{"compound": "tetragonal WRu2Al", "space_group": "P4/mmm", "method": "vdW-DF2", "density of states within about 0.2 eV of the Fermi energy [states/eV per atom]": 0.564, "⟨vF⟩ [10⁵ m/s]": 4.889}
{"compound": "rhombohedral TiV2NiSi2(11-20) surface", "space_group": "R-3m", "system": "5.5 Å film", "method": "GGA-PBEsol", "density of states within about 0.2 eV of the Fermi energy [states/eV per atom]": 1.050, "spin polarization around the Fermi energy [%]": 13.48, "maximum site-projected spin moment [μB]": 1.819}
{"compound": "tetragonal BaYIn2(110) surface", "space_group": "P4/mmm", "system": "5.5 Å film", "method": "GGA-PBEsol", "density of states within about 0.2 eV of the Fermi energy [states/eV per atom]": 0.897}
{"compound": "tetragonal BaCaAu2", "space_group": "P4/mmm", "method": "r²SCAN", "density of states within about 0.2 eV of the Fermi energy [states/eV per atom]": 0.667, "⟨vF⟩ [10⁵ m/s]": 5.304}
{"compound": "BaAl2Ge2", "space_group": "I4/mmm", "method": "EV93", "density of states within about 0.2 eV of the Fermi energy [states/eV per atom]": 0.215}
{"compound": "tetragonal Hf3Zr2C2N3(110) surface", "space_group": "I4mm", "system": "9.1 Å film", "method": "r2SCAN+SOC", "density of states within about 0.2 eV of the Fermi energy [states/eV per atom]": 0.191}
{"compound": "TaCrAlC", "space_group": "P-6m2", "system": "(11-20) surface, 4.5 Å film", "method": "GGA-PBEsol", "density of states within about 0.2 eV of the Fermi energy [states/eV per atom]": 0.666, "spin polarization around the Fermi energy [%]": 1.78, "maximum site-projected spin moment [μB]": 0.160}
{"compound": "Ca2Pt2In", "space_group": "C2/c", "system": "(010) surface, 11.3 Å film", "method": "r2SCAN+SOC", "density of states within about 0.2 eV of the Fermi energy [states/eV per atom]": 0.435}